Simulation summary

DFT-r2SCAN gives Mg2Cr2O7 in C2/m, #12 (remark: doubtful) a mh* (harmonic average over directions) of 4.481 mₑ.

PBEsol+D3(BJ) gives Cu2SiS2Se in Imm2, #44 (remark: doubtful) a mh* (harmonic average over directions) of 1.121 mₑ.

DFT-r2SCAN predicts that K3Na3Cd3SnPb2S12 in C2, #5 has a mh* (harmonic average over directions) of 0.995 mₑ, an optical transition energy (median) of 5.758 eV and a mixing enthalpy with respect to I-4 KNaCdSnS4 and I-4 KNaCdPbS4 of 0.323 meV atom⁻¹.

r2SCAN+rVV10 predicts that In4AlSb5 in I-4m2, #119 has a mh* (harmonic average over directions) of 0.073 mₑ.

DFT-PBEsol gives K2LiAlP2 in Ibam, #72 a mh* (harmonic average over directions) of 1.968 mₑ, a Hill shear modulus of 20.85 GPa, a Hill-averaged Young's modulus of 50.98 GPa, a Poisson's ratio (Hill) of 0.223, a polycrystalline longitudinal elastic wave velocity vl of 5.230 km s⁻¹ and a vt (polycrystal) of 3.123 km s⁻¹.

SG4 predicts that FrRb2Br3 in P-3m1, #164 has a mh* (harmonic average over directions) of 1.723 mₑ.

DFT-r2SCAN gives Bi4Se3O4 in Amm2 (remark: doubtful) a mh* (harmonic average over directions) of 0.460 mₑ.

rVV10 predicts that a 2D sheet of BiSbSeTe2 in Cm, #8 (1 monolayer) has a mh* (harmonic average over directions) of 0.496 mₑ.